Simulation summary

rhombohedral Sc<sub>4</sub>Ru<sub>2</sub>RhGa in R-3m, rhombohedral; DFT (r2SCAN); absorption cross section per particle volume (C<sub>abs</sub>/V) for a small sphere immersed in water, 400 to 700 nm: 17 μm²/μm³; absorption cross section per particle volume (C<sub>abs</sub>/V) for a small sphere immersed in water, 700 to 1350 nm: 5.4 μm²/μm³
Ba2PdSn3 in Fmmm; DFT (r2SCAN); absorption cross section per particle volume (C<sub>abs</sub>/V) for a small sphere immersed in water, 400 to 700 nm: 16 μm²/μm³; absorption cross section per particle volume (C<sub>abs</sub>/V) for a small sphere immersed in water, 700 to 1350 nm: 6.9 μm²/μm³
monoclinic ScHfAg in C2/m, monoclinic; DFT (r2SCAN); absorption cross section per particle volume (C<sub>abs</sub>/V) for a small sphere immersed in water, 400 to 700 nm: 16 μm²/μm³; absorption cross section per particle volume (C<sub>abs</sub>/V) for a small sphere immersed in water, 700 to 1350 nm: 4.3 μm²/μm³
hexagonal Rh<sub>6</sub>ZnAs<sub>4</sub> in P-6m2, hexagonal; DFT (r2SCAN); absorption cross section per particle volume (C<sub>abs</sub>/V) for a small sphere immersed in water, 400 to 700 nm: 12 μm²/μm³; absorption cross section per particle volume (C<sub>abs</sub>/V) for a small sphere immersed in water, 700 to 1350 nm: 5.2 μm²/μm³
tetragonal tin antimonide in I4mm, tetragonal; r²SCAN+rVV10; absorption cross section per particle volume (C<sub>abs</sub>/V) for a small sphere immersed in water, 400 to 700 nm: 7.4 μm²/μm³; absorption cross section per particle volume (C<sub>abs</sub>/V) for a small sphere immersed in water, 700 to 1350 nm: 2.9 μm²/μm³
cubic CrIrGa<sub>2</sub> in Fm-3m, cubic; DFT (r2SCAN); absorption cross section per particle volume (C<sub>abs</sub>/V) for a small sphere immersed in water, 400 to 700 nm: 14 μm²/μm³; absorption cross section per particle volume (C<sub>abs</sub>/V) for a small sphere immersed in water, 700 to 1350 nm: 7.0 μm²/μm³
tetragonal TiTa<sub>5</sub>Ir<sub>2</sub> in P-4m2, tetragonal; DFT (r2SCAN); absorption cross section per particle volume (C<sub>abs</sub>/V) for a small sphere immersed in water, 400 to 700 nm: 9.2 μm²/μm³; absorption cross section per particle volume (C<sub>abs</sub>/V) for a small sphere immersed in water, 700 to 1350 nm: 3.2 μm²/μm³
rhombohedral BaSrPdIn in R3m, rhombohedral; r²SCAN+rVV10; absorption cross section per particle volume (C<sub>abs</sub>/V) for a small sphere immersed in water, 400 to 700 nm: 45 μm²/μm³; absorption cross section per particle volume (C<sub>abs</sub>/V) for a small sphere immersed in water, 700 to 1350 nm: 7.3 μm²/μm³
orthorhombic ReCoB in Pnma, orthorhombic; DFT (r2SCAN); absorption cross section per particle volume (C<sub>abs</sub>/V) for a small sphere immersed in water, 400 to 700 nm: 10 μm²/μm³; absorption cross section per particle volume (C<sub>abs</sub>/V) for a small sphere immersed in water, 700 to 1350 nm: 2.7 μm²/μm³
tetragonal Ca<sub>2</sub>Pd<sub>3</sub>Ge<sub>4</sub>Si in P-4m2, tetragonal; DFT (r2SCAN); absorption cross section per particle volume (C<sub>abs</sub>/V) for a small sphere immersed in water, 400 to 700 nm: 19 μm²/μm³; absorption cross section per particle volume (C<sub>abs</sub>/V) for a small sphere immersed in water, 700 to 1350 nm: 6.6 μm²/μm³
hexagonal VAlB<sub>4</sub> in P6/mmm, hexagonal; DFT (r2SCAN); absorption cross section per particle volume (C<sub>abs</sub>/V) for a small sphere immersed in water, 400 to 700 nm: 15 μm²/μm³; absorption cross section per particle volume (C<sub>abs</sub>/V) for a small sphere immersed in water, 700 to 1350 nm: 5.1 μm²/μm³
tetragonal La<sub>2</sub>RhIr<sub>3</sub>Sn<sub>4</sub> in P-4m2, tetragonal; DFT (r2SCAN); absorption cross section per particle volume (C<sub>abs</sub>/V) for a small sphere immersed in water, 400 to 700 nm: 19 μm²/μm³; absorption cross section per particle volume (C<sub>abs</sub>/V) for a small sphere immersed in water, 700 to 1350 nm: 6.2 μm²/μm³